First-principles data

orthorhombic CdHg4Se4Te (Imm2, no. 44) / DFT-PBEsol (remark: without LO-TO splitting) / top zone-centre optical mode: 174 cm-1
orthorhombic Ga3AlAsSb3 (Pmm2, no. 25) / rSCAN (remark: doubtful: it includes the strain energy of another functional's geometry) / formation enthalpy: -0.31 eV/atom
tetragonal BeInAlSe4 (I-4, no. 82) / DFT-PBEsol / atomic volume: 23.6 Å³/atom
Cs2KRbAgAuP2 (P1) / DFT (r2SCAN) / atomic volume: 32.3 Å³/atom
tetragonal Li3SbS4 (I-42m, no. 121) / DFT (r2SCAN) / Γ-point frequency of the computational cell's topmost phonon branch: 380.0 cm-1
trigonal Ag2HfP2 (P-3m1, no. 164) / LAK / atomic volume: 19.4 Å³/atom
rhombohedral Ti2Ge5C7 (R3m, no. 160) / hybrid DFT (HSE06) / calculated minimum direct band gap: 2.309 eV
tetragonal CuTa2Sb3 (P-4m2, no. 115) / hybrid DFT (HSE06) / elastic constant C33: 265.7 GPa / elastic constant C44: 87.47 GPa / νH: 0.265 / polycrystalline longitudinal sound velocity: 4.654 km/s / polycrystalline transverse sound velocity: 2.630 km/s / ΘD (elastic): 323.4 K